First-principles data

compound; symmetry; system; method; remark; result
polar orthorhombic hafnium dioxide; #29; Hf-site vacancy next to an O-site vacancy (V_Hf–V_O), lowest-energy structure taken separately for each charge; r2SCAN meta-GGA; not checked against measurements; "charge-state -2 relaxation volume, Fermi level pinned to the valence band edge 5.9 Å³; relaxation volume for q = -2, EF at the CBM 2.3 Å³; linear strain dependence of the formation energy under in-plane biaxial tension on (001), defect charge -2, Fermi level pinned at the valence band edge -7 meV/%; linear coefficient of E_f(ε) for uniaxial stress in the [100] direction, ε > 0 in tension, charge state -2, εF at the VBM 17 meV/%"
bare Ag(111) surface; -; ordered monolayer of the thiol C18H38S (R-SH → RS* + ½ H2, R = octadecyl); BEEF-vdW on rev-vdW-DF2 geometries; "this kind of calculation missed its lab check; without the metal adatoms that real thiolates bind"; grafting density giving the lowest per-molecule energy (of 3.97, 4.63 and 5.56) 4.63 molecules/nm²
amorphous InGaZnO4 cooled from the melt at 3 K/ps; -; "O atom (neighbours Ga at 1.77 Å (which has 4 O), Zn at 1.94 Å (4 O), In at 2.15 Å (5 O); 1.8 Å from the defect) at an O vacancy (charge +2; the missing O was bonded to 1 In, 1 Ga and 1 Zn; nearest metals Ga at 2.2 Å, In at 2.3 Å, Zn at 2.3 Å, Zn at 2.7 Å and Zn at 3.2 Å)"; LAK ΔSCF on r2SCAN geometries; "not checked against measurements; a learned potential made the glass; without the cell's charged background, about 0.2 eV higher per unit of positive charge"; core-electron binding energy shift ΔCEBE of O 1s from the O mean in the defect-free film 0.43 eV
the gas-phase reaction Al(dmae)3 → Al(dmae)2 + dmae; -; dmae: 2-dimethylaminoethoxo; r2SCAN-D4//PBE0-D3(BJ); not checked against measurements; BDE_298 461.5 kJ mol⁻¹
tetragonal P42/nmc ZrO2 co-doped with Sc on 6.25% of cation sites and F on 3.12% of anion sites; -; fully relaxed Zr30Sc2O62F2 supercell, one special quasi-random structure; r2SCAN+rVV10; this method missed its lab check; "average low-frequency dielectric constant at constant strain 48.6; ε_min^S (static, smallest principal value) 18.5; intermediate principal value of the clamped static dielectric tensor 59.9; greatest principal value of the static relative permittivity tensor at zero strain change 67.5"
a-In–Ga–Zn–O with cation ratio In:Ga:Zn = 2:1:3; -; "Zn atom (bonded to 5 O; 3.71 Å from the defect) at an O vacancy (charge 0; the missing O was bonded to 2 In and 2 Zn; nearest metals Zn at 1.6 Å, In at 1.7 Å, In at 2.4 Å, Zn at 2.4 Å and Zn at 3.7 Å)"; HSE06 on r2SCAN geometries; "such values missed their lab check; a learned potential made the glass"; ⁶⁷Zn NMR quadrupolar coupling parameter C_Q 16.9 MHz
bcc molybdenum; -; -; r2SCAN meta-GGA; not checked against measurements; "SF, summed over both spins 49.1 Å⁻²; average Fermi velocity 9.56 ×10⁵ m/s; Fermi-level DOS per atom 0.543 states/(eV atom)"
vertical stack of monolayer GaS (top) and polar monolayer CuInP2S6 (bottom); -; √3×√3 on 1×1 cells, rotated by 30°, the polar layer strained to fit, as the polar layer's dipole switches from away from GaS to toward it; HSE06 on r2SCAN+rVV10 geometries; not checked against measurements; "valence-band offset shift Δ[Ev(GaS) − Ev(polar layer)] -0.531 eV; ΔCBO (GaS CBM − polar-layer CBM) -0.669 eV; change in the average electrostatic potential at the GaS atoms relative to that at the polar-layer atoms 0.592 V"
ionizing electron–TaCl2(OH) collision producing TaCl2 + OH⁺ + 2e in the gas phase; -; -; PBE0-D3(BJ)//ωB97X-D3(BJ); "not checked against measurements; a ground state's spin is unsure"; thermochemical onset at 0 K 18.20 eV
clean Ru(0001) surface; -; "tricarbonyl(2,3-dimethylbutadiene)ruthenium adsorbed on a full inhibitor layer of aniline (bound by aniline → C6H6N* + ½ H2; 1.9 per nm²), 1.57 nm² surface unit cell, gas-phase pressure of 10 Pa"; transition-state theory on rev-vdW-DF2//r2SCAN+rVV10; "not checked against measurements; it binds more strongly between the inhibitors; with estimated vibrations"; log10(θ) at adsorption-desorption equilibrium for the intact molecule, 250 °C, reactions ignored -8.6
single gas-phase pair of neutral Tc and Tl atoms; -; spin-polarized (unrestricted), lowest state found; scalar-relativistic PBE0; unlike r2SCAN's; "difference between the numbers of majority- and minority-spin electrons at 0.5 Å 0.00; difference between the numbers of majority- and minority-spin electrons at 1.1 Å 0.00; difference between the numbers of majority- and minority-spin electrons at 1.5 Å 0.00"
reaction Ti(C6H6)* → Ti(cyclo[CCHCHCHCHCH])* + H* on N/Ti-terminated TiN(100); -; -; harmonic transition-state theory on rev-vdW-DF2; this method missed its lab check on barriers; "base-10 logarithm of the forward reaction rate constant in s⁻¹ at 200 °C -2.5; base-10 logarithm of the forward reaction rate constant in s⁻¹ at 300 °C 0.1; base-10 logarithm of the forward reaction rate constant in s⁻¹ at 400 °C 1.9; log₁₀(k_−1/s⁻¹), reverse step, per site with θ = 1 for each reacting adsorbate, T = 300 °C 8.2"
one Cd atom on a free-standing trigonal-prismatic (1H) WS2 monolayer lacking one S atom in the upper face and the S atom directly beneath it; -; -; rev-vdW-DF2 on r2SCAN+rVV10 geometries; not checked against measurements; energy barrier for passing through the monolayer from the landing site 5.37 eV
cation-deficient wurtzite AlN with 2.08% of cation sites vacant to compensate Si on 6.25% of cation sites; -; film orientation (0001), 0% biaxial strain, Al44Si3N48 simulation cell, one quasi-random structure; DFT-LDA; the same calculation in r2SCAN+rVV10 missed its lab check; thickness coupling coefficient kt² 8.2 %
gas-phase reaction InMe2(OiPr) → InMe2 + OiPr; -; -; PBE0-D3(BJ); not checked against measurements; "BDE_298 319.8 kJ mol⁻¹; entropy change of the reaction at 298 K and 1 bar 176 J/(mol K)"
gaseous SnCl3(OEt); -; name: trichloro(ethoxo)tin; ωB97M-V//ωB97X-D3(BJ); the ion is at best metastable; energy change on structural relaxation of the cation after vertical ionization -0.78 eV
SiOCH model surface of methylated a-SiO2 (2.8 Si-CH3/nm², 1.4 OH/nm²); -; "reaction [CH3O3S]* + Ru(tmm)(CO)3 → [CH3O3S]Ru(tmm)(CO)2* + CO (Ru(tmm)(CO)3 = tricarbonyl(trimethylenemethane)ruthenium) at a full inhibitor layer of methanesulfonic acid (bound by MeSO3H + OH* → CH3SO3* + H2O; 0.7 per nm²), 1.45 nm² periodic slab model"; r2SCAN+rVV10; "an unconfirmed saddle; one patch of a glass that a learned potential made; the slab may have a lower form"; "r‡(Ru–O) for the reacting atoms 2.81 Å; r‡(Ru–C) for the reacting atoms 2.83 Å"
Ta-substituted 2H-MoSe2 (P63/mmc, 12.5% of the Mo sublattice, 2.0×10²¹ dopants/cm³); -; layered bulk, periodic dopants (q = 0), undoped r2SCAN+rVV10 cell, w/o SOC; LAK on r2SCAN+rVV10 geometries; "not checked against measurements; the sampled k-points may miss some valleys"; Fermi level position below the valence band maximum of the undoped host at the same hole concentration with a jellium background 0.471 eV
CoSi2; Fm-3m; Ni migration by the vacancy mechanism, on Co's site, paired with a vacancy of Co; RPBE on r2SCAN geometries; "not checked against measurements; an upper bound; activation energies built on it missed their lab check"; "barrier to long-range 3D migration 2.40 eV; highest transition-state energy among the impurity hops, referenced to the ground-state impurity–vacancy complex 2.17 eV"
bromellite (beryllia); -; H atom occupying an O lattice site (H_O), direction-averaged, defect charge +1, carrier-phonon scattering not included; PBEsol (partly with r2SCAN force constants) + T-matrix and Boltzmann transport; "the same calculation in r2SCAN missed its lab check on dopants that give free carriers; the defect's scattering is probably a little low"; "concentration of defects at which the phonon thermal conductivity at 300 K falls by 10% 1.1e+19 cm⁻³; concentration of defects at which the phonon thermal conductivity at 300 K falls by 50% 1.3e+20 cm⁻³"
β-Si3N4(0001) surface terminated with 6.0 NH2 and 6.0 NH per nm²; -; "band of the symmetric Si-C stretch of CH3 bonded to Si (mixed with the rock of CH3 bonded to Si; 2 modes per cell) at the reacting site after the step N-H* + SiMe3(NMe2) → N-SiMe2(NMe2)* + CH4, slab model with a cell area of 1.5 nm²"; r2SCAN+rVV10; "such values missed their lab check in r2SCAN+rVV10; the product may have lower forms"; "ν̃_harm of the band's lowest-wavenumber component 690 cm-1; max. harmonic freq. in the band 702 cm-1"
monoclinic P21/c Hf0.5Zr0.5O2 with 18.8% cation-site Al doping and 4.69% of O sites vacant for charge compensation; -; fully relaxed Hf13Zr13Al6O61 supercell, one special quasi-random structure; HSE06 hybrid DFT; not checked against measurements; computed band-gap energy (counting any defect levels) 5.55 eV
NiSi; Pnma; (201) surface, outer planes as cut: Ni/Si/Ni/Si at depths of 0.0/0.1/0.3/0.6 Å, axes: 5.2 × 3.4 × 5.6 Å; optB88-vdW//rev-vdW-DF2; not checked against measurements; surface energy γ 2.06 J/m^2
B-substituted wurtzite AlN (16.7% cation-site substitution); -; (0001) film, +1% biaxial strain, Al40B8N48 SQS cell, homogeneous polarization switching via the h-BN-like structure; r2SCAN+rVV10; not checked against measurements; "polarisation switching barrier 326.9 meV per formula unit; end-point energy difference of the switching path (final minus initial) at fixed dopant arrangement 1.6 meV per formula unit"